DFT results

## Si2N2O in Cmc21, C substituting for N, 1 in 12
DFT-PBE results
net spin magnetic moment per cell: 1 Bohr magnetons
largest single-site spin moment (m_max): 0.399 Bohr magnetons

## CuAl5 in Cmmm, (100) surface, 7.9 Å thick layer
DFT-PBEsol results
specific surface energy: 1.15 J m-2

## Al4ZrTiO10 in Amm2
DFT-r2SCAN results
harmonic average of the effective mass of holes over crystal directions: 1.123 mₑ
isotropic shear modulus μ (Hill approximation): 88.59 GPa
E_Hill: 229.5 GPa
VRH Poisson's ratio: 0.295
polycrystalline longitudinal sound velocity: 8.765 km/s
v_t (polycrystal): 4.724 km/s

## SiC (carborundum) in Cm, (010) surface, 7.2 Å thick layer
DFT (LDA) results
work function Φ: 4.93 eV
experiment: SiC (hexagonal, P63mc): work function = 4.4 eV (300 K)

## Mo2Fe in Fmmm, (001) surface, 19.3 Å thick layer
PW91 results
work function Φ: 4.59 eV

## SiO2 (silicon(IV) oxide) in Fd-3m
revPBE+D3(BJ) results
calculated energy gap: 5.59 eV
experiment: SiO2 (phase not stated): band gap = 8.95 eV

## Ga5AlSb4As2 in C2
MACE-MPA-0+D3(BJ) (machine-learned potential) results
polycrystalline longitudinal sound velocity: 4.238 km/s
v_t (polycrystal): 2.302 km/s
Debye temperature (elastic): 256.2 K

## ZrTaN2 in P-6m2
DFT-PBE results
average volume per atom: 11.3 Å³/atom

## GeSiO4 in P2_1, (001) surface, 7.0 Å thick layer
HSE06@PBE results
calculated energy gap: 4.66 eV

## InGa2Al2Sb5 in R3m
MACE-MPA-0+D3(BJ) (machine-learned potential) results
isotropic shear modulus μ (Hill approximation): 23.07 GPa
E_Hill: 60.50 GPa
elastic stiffness coefficient c11: 90.66 GPa
elastic stiffness coefficient c12: 37.45 GPa
elastic stiffness coefficient c13: 31.22 GPa
elastic stiffness coefficient c33: 99.71 GPa

## SnSiO4 in P-42_1m, (100) surface, 6.7 Å thick layer
DFT-PBEsol results
ionization potential: 7.72 eV

## CrGeTe2 in P-3m1, (10-10) surface, 3.6 Å thick layer
DFT-PBE results
mean distance to the closest neighbouring atom: 2.829 Å
geometric slab thickness excluding atomic radii: 2.081 Å
shortest interatomic distance d_min: 2.773 Å